Simulation summary

We ran HSE06 ΔSCF on r²SCAN+rVV10 geometries on a surface Hf atom (bonded to 6 O, and to O of the adsorbate; 1.7 Å below the adsorbate-free surface's top heavy atom) beside adsorbed atomic O on hydroxyl-covered monoclinic HfO<sub>2</sub>(-111) with OH densities of 2.3 nm⁻² (terminal) and 2.3 nm⁻² (bridging) (coverage 0.76 per nm²) (remark: its lab check passed, but had no case like this; less sure for a transition metal in a compound) and found that its core-level Hf 4f7/2 binding-energy shift (relative to the substrate's own line) is 0.08 eV.
We ran HSE06 ΔSCF on r²SCAN+rVV10 geometries on a Hf atom (bonded to 4 F, and to 2 O of the surface) of intact adsorbed HfF4 on amorphous SiO2 with 4.1 OH per nm² (coverage 0.69 per nm²) (remark: not checked against measurements; one small patch, and a learned potential made the glass; the surface is metastable, as it has a lower form; less sure for a transition metal in a compound) and found that its core-level Hf 4f7/2 binding-energy shift (relative to Hf bonded to 4 F in gaseous HfF4) is -1.96 eV.